First-principles data

La4SiO8 in Pnma, T = 600 K
functional: DFT (r2SCAN)
cutoff frequency for 50% of the phonon heat transport in 100 nm grains: 66 cm-1
cutoff frequency for 90% of the phonon heat transport in 100 nm grains: 318 cm-1

Mg3Al2Se6 in R3, at 300 K
functional: r²SCAN+rVV10
cutoff frequency for 50% of the phonon heat transport in 100 nm grains: 46 cm-1
cutoff frequency for 90% of the phonon heat transport in 100 nm grains: 132 cm-1

GdCrTeO6 in P-31c, at 600 K
functional: r²SCAN+U
cutoff frequency for 50% of the phonon heat transport in 100 nm grains: 85 cm-1
cutoff frequency for 90% of the phonon heat transport in 100 nm grains: 329 cm-1

Sr3EuRhO6 in R-3c, at 600 K
functional: DFT (r2SCAN)
cutoff frequency for 50% of the phonon heat transport in 100 nm grains: 74 cm-1
cutoff frequency for 90% of the phonon heat transport in 100 nm grains: 202 cm-1

Tl2MnGeTe4 in I-42m, T = 300 K
functional: r²SCAN+rVV10
cutoff frequency for 50% of the phonon heat transport in 100 nm grains: 33 cm-1
cutoff frequency for 90% of the phonon heat transport in 100 nm grains: 90 cm-1

MnFe(PO4)2 in Pmn2_1, T = 600 K
functional: r²SCAN+U
cutoff frequency for 50% of the phonon heat transport in 100 nm grains: 77 cm-1
cutoff frequency for 90% of the phonon heat transport in 100 nm grains: 272 cm-1

K3ScP2 in Ibam, T = 600 K
functional: r²SCAN+rVV10
cutoff frequency for 50% of the phonon heat transport in 100 nm grains: 49 cm-1
cutoff frequency for 90% of the phonon heat transport in 100 nm grains: 189 cm-1

Cd2SnAs4 in Pnma, T = 600 K
functional: r²SCAN+rVV10
cutoff frequency for 50% of the phonon heat transport in 100 nm grains: 29 cm-1
cutoff frequency for 90% of the phonon heat transport in 100 nm grains: 78 cm-1

GaCrSe3 in Cmc2_1, T = 300 K
functional: r²SCAN+rVV10
cutoff frequency for 50% of the phonon heat transport in 100 nm grains: 69 cm-1
cutoff frequency for 90% of the phonon heat transport in 100 nm grains: 114 cm-1

Ba6Te3SeS2 in C2/m, at 300 K
functional: r²SCAN+rVV10
cutoff frequency for 50% of the phonon heat transport in 100 nm grains: 47 cm-1
cutoff frequency for 90% of the phonon heat transport in 100 nm grains: 85 cm-1

manganese(II) titanate-II, T = 600 K
functional: r²SCAN+U
cutoff frequency for 50% of the phonon heat transport in 100 nm grains: 98 cm-1
cutoff frequency for 90% of the phonon heat transport in 100 nm grains: 303 cm-1

Ba3Cu2Zn2As4 in P-3m1, at 300 K
functional: r²SCAN+rVV10
cutoff frequency for 50% of the phonon heat transport in 100 nm grains: 58 cm-1
cutoff frequency for 90% of the phonon heat transport in 100 nm grains: 107 cm-1

Zn(OH)2 (zinc(II) hydroxide) in P2_12_12_1, T = 300 K
functional: DFT (r2SCAN)
cutoff frequency for 50% of the phonon heat transport in 100 nm grains: 56 cm-1
cutoff frequency for 90% of the phonon heat transport in 100 nm grains: 111 cm-1

CuFeAsO6 in C2/c, at 600 K
functional: r²SCAN+U
cutoff frequency for 50% of the phonon heat transport in 100 nm grains: 102 cm-1
cutoff frequency for 90% of the phonon heat transport in 100 nm grains: 315 cm-1

Sr3AsP in P2_1/c, T = 600 K
functional: r²SCAN+rVV10
cutoff frequency for 50% of the phonon heat transport in 100 nm grains: 39 cm-1
cutoff frequency for 90% of the phonon heat transport in 100 nm grains: 132 cm-1

FeRuO4 in P2_1/c, T = 300 K
functional: r²SCAN+U
cutoff frequency for 50% of the phonon heat transport in 100 nm grains: 116 cm-1
cutoff frequency for 90% of the phonon heat transport in 100 nm grains: 238 cm-1

spinel cadmium chromium sulfide, T = 300 K
functional: DFT (r2SCAN)
cutoff frequency for 50% of the phonon heat transport in 100 nm grains: 91 cm-1
cutoff frequency for 90% of the phonon heat transport in 100 nm grains: 201 cm-1

Sr2SnO2S2 in C2/m, T = 300 K
functional: DFT (r2SCAN)
cutoff frequency for 50% of the phonon heat transport in 100 nm grains: 67 cm-1
cutoff frequency for 90% of the phonon heat transport in 100 nm grains: 225 cm-1

alpha-Ni2P2O7 in P21/c, at 600 K
functional: r²SCAN+U
cutoff frequency for 50% of the phonon heat transport in 100 nm grains: 75 cm-1
cutoff frequency for 90% of the phonon heat transport in 100 nm grains: 217 cm-1

ZnInAlSe4 in I-4, T = 600 K
functional: r²SCAN+rVV10
cutoff frequency for 50% of the phonon heat transport in 100 nm grains: 43 cm-1
cutoff frequency for 90% of the phonon heat transport in 100 nm grains: 80 cm-1

Sr10FeRu4O20 in I4/m, T = 300 K
functional: r²SCAN+U
cutoff frequency for 50% of the phonon heat transport in 100 nm grains: 71 cm-1
cutoff frequency for 90% of the phonon heat transport in 100 nm grains: 226 cm-1

Au3SnP7 in P2_1/m, T = 600 K
functional: DFT (r2SCAN)
cutoff frequency for 50% of the phonon heat transport in 100 nm grains: 39 cm-1
cutoff frequency for 90% of the phonon heat transport in 100 nm grains: 275 cm-1

BaSi(PO4)2 in C2/m, T = 600 K
functional: DFT (r2SCAN)
cutoff frequency for 50% of the phonon heat transport in 100 nm grains: 202 cm-1
cutoff frequency for 90% of the phonon heat transport in 100 nm grains: 552 cm-1

Sr2TcO4 in I4/mmm, T = 600 K
functional: DFT (r2SCAN)
cutoff frequency for 50% of the phonon heat transport in 100 nm grains: 119 cm-1
cutoff frequency for 90% of the phonon heat transport in 100 nm grains: 654 cm-1

Na8UO6 in R-3, T = 300 K
functional: r²SCAN+rVV10
cutoff frequency for 50% of the phonon heat transport in 100 nm grains: 48 cm-1
cutoff frequency for 90% of the phonon heat transport in 100 nm grains: 156 cm-1

CaAl2S4 in Cccm, at 600 K
functional: DFT (r2SCAN)
cutoff frequency for 50% of the phonon heat transport in 100 nm grains: 104 cm-1
cutoff frequency for 90% of the phonon heat transport in 100 nm grains: 371 cm-1

BaTa2O6 in P-31m, at 600 K
functional: DFT (r2SCAN)
cutoff frequency for 50% of the phonon heat transport in 100 nm grains: 61 cm-1
cutoff frequency for 90% of the phonon heat transport in 100 nm grains: 248 cm-1

MgCdTeSe in Cc, T = 300 K
functional: r²SCAN+rVV10
cutoff frequency for 50% of the phonon heat transport in 100 nm grains: 35 cm-1
cutoff frequency for 90% of the phonon heat transport in 100 nm grains: 98 cm-1

La2CoPtO6 in P2_1/c, T = 300 K
functional: r²SCAN+U
cutoff frequency for 50% of the phonon heat transport in 100 nm grains: 62 cm-1
cutoff frequency for 90% of the phonon heat transport in 100 nm grains: 187 cm-1

Ba6Te5S in C2/m, T = 300 K
functional: r²SCAN+rVV10
cutoff frequency for 50% of the phonon heat transport in 100 nm grains: 44 cm-1
cutoff frequency for 90% of the phonon heat transport in 100 nm grains: 84 cm-1

Ba2HOAt in C2/m, T = 300 K
functional: r²SCAN+rVV10
cutoff frequency for 50% of the phonon heat transport in 100 nm grains: 45 cm-1
cutoff frequency for 90% of the phonon heat transport in 100 nm grains: 309 cm-1

InAlS3 in Cmc2_1, T = 600 K
functional: r²SCAN+rVV10
cutoff frequency for 50% of the phonon heat transport in 100 nm grains: 67 cm-1
cutoff frequency for 90% of the phonon heat transport in 100 nm grains: 157 cm-1